First-principles data

crystal; system; functional; remark; impurity-induced excess boundary resistance (resistance × area) [fΩ m²]; AR [fΩ m²]; average reflection probability R [%]; Landauer conductance per unit area [×10¹⁵ S/m²]
Ag in the Σ11 (332) symmetric grain boundary with a [1-10] tilt axis in bcc Mo; substitutional solute on the Mo site, 1.07 atoms nm⁻²; LAK + Landauer transport; "the same calculation in r2SCAN missed its lab check on pure metals' clean boundaries; may not be converged"; -0.058; 0.899; 51.0; 0.5672
N-decorated Σ3 (112)[1-10] coherent twin boundary of bcc W; interstitial site, solute coverage 8.13 atoms/nm²; PBEsol + Landauer transport; "the same calculation in r2SCAN missed its lab check on pure metals' clean boundaries; may not be converged"; 0.407; 1.37; 55.8; 0.4068
F at the Σ3 (111)[1-10] symmetric tilt grain boundary (coherent twin) in fcc Al; substituting for Al, 2.89 solute atoms per nm²; r²SCAN + Landauer transport; "this method missed its lab check on pure metals' clean boundaries; the solute hardly binds there; the solute's site lies off the boundary plane; may not be converged"; 0.194; 0.330; 31.6; 0.9578
Σ11 (113)[1-10] symmetric tilt grain boundary in L1₂ Al3Sc with Co at the Sc site; areal solute density 0.9 atoms/nm²; LDA + Landauer transport; "the same calculation in r2SCAN missed its lab check on pure metals' clean boundaries; the functionals differ widely on the added resistance; what a magnetic solute adds depends strongly on the functional; the functionals differ on the solute's moment; may not be converged; its magnetic state is unsure"; 0; 1.71; 49.6; 0.2891